Simulation summary

Q: What does r2SCAN+rVV10 give for Nb single atom on suspended monolayer h-BN containing a four-atom vacancy cluster (N + 3 nearest neighbours) (as adsorbed)?
A: The Nb Bader charge is 2.09 e, the Hirshfeld atomic spin moment, Nb is 1.01 μ_B, the net magnetic moment (spin) is 1 μ_B, the d_min(Nb–N) is 1.98 angstrom and the d_min(Nb–B) is 2.63 angstrom.